Calculated properties

With r²SCAN+rVV10, we obtain for Cs2AgSbI6 in Fm-3m an average Bader charge of Cs of 0.86 e, an average Bader charge of Ag of 0.40 e, an average Bader charge of Sb of 1.01 e and an average Bader charge of I of -0.52 e.

Calculations on CaCu2Ga5 in Immm with r²SCAN yield an average Bader charge of Ca of 1.41 e, an average Bader charge of Cu of -0.52 e and an average Bader charge of Ga of -0.07 e.

With r²SCAN, we obtain for Nb2Co4P3 in P-62m an average Bader charge of Nb of 1.42 e, an average Bader charge of Co of -0.06 e and an average Bader charge of P of -0.87 e.

Calculations on K2Al2As2O7 in P-3m1 with r²SCAN yield an average Bader charge of K of 0.87 e, an average Bader charge of Al of 2.57 e, an average Bader charge of As of 1.76 e and an average Bader charge of O of -1.49 e.

Calculations on Y2NiPdC in P4/mmm with r²SCAN yield an average Bader charge of Y of 1.73 e, an average Bader charge of Ni of -0.24 e, an average Bader charge of Pd of -1.59 e and an average Bader charge of C of -1.64 e.

Calculations on rock-salt VC in Fm-3m with r²SCAN yield an average Bader charge of V of 1.61 e and an average Bader charge of C of -1.61 e.

Calculations on SiO2 in R-3 with r²SCAN yield an average Bader charge of Si of 3.37 e and an average Bader charge of O of -1.68 e.

Calculations on K2HgF6 in P-3m1 with r²SCAN yield an average Bader charge of K of 0.91 e, an average Bader charge of Hg of 1.78 e and an average Bader charge of F of -0.60 e.

Calculations on K2PdAs2 in Cmcm with r²SCAN+rVV10 yield an average Bader charge of K of 0.77 e, an average Bader charge of Pd of -0.31 e and an average Bader charge of As of -0.62 e.

With r²SCAN+rVV10, we obtain for Rb2AgU3Se8 in Cm an average Bader charge of Rb of 0.83 e, an average Bader charge of Ag of 0.39 e, an average Bader charge of U of 1.99 e and an average Bader charge of Se of -1.00 e.

Calculations on L10 FePd with r²SCAN yield an average Bader charge of Fe of 0.57 e and an average Bader charge of Pd of -0.57 e.

Calculations on Sr2LaPd in Cmcm with r²SCAN yield an average Bader charge of Sr of 1.07 e, an average Bader charge of La of 0.02 e and an average Bader charge of Pd of -2.17 e.

With r²SCAN+rVV10, we obtain for Cs2Hg6S7 in P42nm an average Bader charge of Cs of 0.82 e, an average Bader charge of Hg of 0.54 e and an average Bader charge of S of -0.70 e.

With r²SCAN, we obtain for CaPbMo2O8 in P-3m1 an average Bader charge of Ca of 1.67 e, an average Bader charge of Pb of 1.54 e, an average Bader charge of Mo of 2.71 e and an average Bader charge of O of -1.08 e.

With r²SCAN, we obtain for Ba2ScPd4Sn3 in P-4m2 an average Bader charge of Ba of 1.24 e, an average Bader charge of Sc of 1.48 e, an average Bader charge of Pd of -0.99 e and an average Bader charge of Sn of 0.00 e.

With r²SCAN+U, we obtain for orthoferrite SmFeO3 in Pnma an average Bader charge of Sm of 2.20 e, an average Bader charge of Fe of 1.89 e and an average Bader charge of O of -1.36 e.